{"formula": "Ni1 Ta1", "sg": "P4/mmm, no. 123", "case": "neutral Ta vacancy defect, Ni-rich limit, 32-atom supercell", "xc": "DFT (PBEsol)", "formation energy [eV]": 1.8}
{"formula": "In6NPAs4", "sg": "C2", "case": "neutral As vacancy (site 2 of 4), 36-atom cell, from the pure elements", "xc": "BEEF-vdW", "remark": "doubtful: it includes the strain energy of another functional's geometry", "formation energy [eV]": 1.6}
{"formula": "Co1 Fe4 Ni1 Pd2", "sg": "P4/mmm, no. 123", "case": "neutral N at an interstitial site, 32-atom simulation cell, with respect to the elemental phases", "xc": "DFT (PBEsol)", "formation energy [eV]": -0.9}
{"formula": "Al1 Ga1 P1 Sb1", "sg": "Pm, no. 6", "case": "neutral Sb antisite on the P site (site 3 of 3), 24-atom simulation cell, with respect to the elemental phases", "xc": "SevenNet-l3i5+D3(BJ) (machine-learned potential)", "formation energy [eV]": 1.2}
{"formula": "C1 La1 Sc1", "sg": "Pmmn, no. 59", "case": "neutral N at an interstitial site, 36-atom simulation cell, with respect to the elemental phases", "xc": "DFT (PBEsol)", "formation energy [eV]": -2.7}
{"formula": "Ga5 In3 S4 Se4", "sg": "P1, no. 1", "case": "neutral Se vacancy defect (site 1 of 4), 32-atom simulation cell, with respect to the elemental phases", "xc": "r2SCAN+rVV10", "remark": "doubtful: it includes the strain energy of another functional's geometry", "formation energy [eV]": 2.2}
{"formula": "O6 Pb1 Sr1 Te1", "sg": "P312, no. 149", "case": "neutral O vacancy defect, 27-atom simulation cell, with respect to the elemental phases", "xc": "r2SCAN meta-GGA", "formation energy [eV]": 2.5}
{"formula": "Ga1 Ni5 Se8", "sg": "I-4m2, no. 119", "case": "neutral Ni interstitial, 28-atom simulation cell, with respect to the elemental phases", "xc": "MACE-MPA-0 (machine-learned potential)", "formation energy [eV]": 0.2}
{"formula": "Ir1 Mo5 V6", "sg": "Immm, no. 71", "case": "neutral Mo antisite on the vanadium site (8-fold site), 24-atom simulation cell, with respect to the elemental phases", "xc": "DFT (PBEsol)", "formation energy [eV]": 0.4}
{"formula": "Ge1 Pd3 Sr2", "sg": "R-3m, no. 166", "case": "neutral Ge vacancy defect, 24-atom simulation cell, with respect to the elemental phases", "xc": "DFT (PBEsol)", "formation energy [eV]": 2.4}
{"formula": "Au3 Ca2 Y1", "sg": "Cmmm, no. 65", "case": "neutral Au antisite on the Y site, 24-atom simulation cell, with respect to the elemental phases", "xc": "DFT-LDA", "remark": "doubtful: it includes the strain energy of another functional's geometry", "formation energy [eV]": 0.7}
{"formula": "Cd2 S2 Se1 Sn1", "sg": "P3m1, no. 156", "case": "neutral S antisite on the Sn site, 24-atom simulation cell, with respect to the elemental phases", "xc": "PET-OMat-S+D3(BJ) (machine-learned potential)", "formation energy [eV]": 1.7}
{"formula": "zirconium monotelluride (ZrTe)", "case": "neutral Zr antisite on the Te site in a sheet, Zr-rich limit, 36-atom supercell", "xc": "DFT (PBEsol)", "remark": "doubtful", "formation energy [eV]": 1.6}
{"formula": "Ga1 I4 In2 Na1", "sg": "P2/m, no. 10", "case": "neutral Na vacancy defect, 32-atom simulation cell, with respect to the elemental phases", "xc": "DFT (PBEsol)", "formation energy [eV]": 2.2}
{"formula": "Mn2 Si1 W1", "sg": "P4/mmm, no. 123", "case": "neutral W vacancy defect, 32-atom simulation cell, with respect to the elemental phases", "xc": "OFR2", "remark": "doubtful: it includes the strain energy of another functional's geometry", "formation energy [eV]": 2.7}
{"formula": "Cd5 S5 Te1 Zn1", "sg": "Cm, no. 8", "case": "neutral H at an interstitial site, 36-atom simulation cell, with respect to the elemental phases", "xc": "vdW-DF-cx", "remark": "doubtful: it includes the strain energy of another functional's geometry", "formation energy [eV]": 1.8}
{"formula": "In2Ga2S3Te", "sg": "P3m1", "case": "neutral In vacancy (site 1 of 2), 32-atom cell, from the pure elements", "xc": "HSE06+D3(BJ)", "remark": "doubtful: it includes the strain energy of another functional's geometry", "formation energy [eV]": 4.0}
{"formula": "Hf10 Pt1 Sb5", "sg": "C2, no. 5", "case": "neutral Sb vacancy defect (next to 10 Hf), 32-atom simulation cell, with respect to the elemental phases", "xc": "HSE06 hybrid DFT", "remark": "doubtful: it includes the strain energy of another functional's geometry", "formation energy [eV]": 4.3}
{"formula": "Cd1 S3 Zn2", "sg": "R3m, no. 160", "case": "neutral Zn vacancy defect (site 1 of 2), 24-atom simulation cell, with respect to the elemental phases", "xc": "DFT-LDA", "remark": "doubtful: it includes the strain energy of another functional's geometry", "formation energy [eV]": 4.2}
{"formula": "Ga2Al2B3P7", "sg": "Cm", "case": "neutral Ga-on-Al antisite (site 1 of 2), 42-atom cell, from the pure elements", "xc": "WC", "remark": "doubtful: it includes the strain energy of another functional's geometry", "formation energy [eV]": 0.4}
{"formula": "Te1 Ti3", "sg": "Pm-3n, no. 223", "case": "neutral Ti vacancy defect, Ti-rich limit, 32-atom supercell", "xc": "DFT (PBEsol)", "formation energy [eV]": 1.3}
{"formula": "GeSb2S4", "sg": "R3m", "case": "neutral Ge-on-S antisite (site 2 of 4), 28-atom cell, from the pure elements", "xc": "rev-vdW-DF2", "formation energy [eV]": 1.2}
{"formula": "Pb4SSe3", "sg": "Pmm2", "case": "neutral Se interstitial, 32-atom cell, from the pure elements", "xc": "optB88-vdW", "remark": "doubtful: it includes the strain energy of another functional's geometry", "formation energy [eV]": 2.5}
{"formula": "Cu2 Sc1 Si1", "sg": "Cmcm, no. 63", "case": "neutral Cu vacancy defect, 32-atom simulation cell, with respect to the elemental phases", "xc": "DFT (PBEsol)", "formation energy [eV]": 1.4}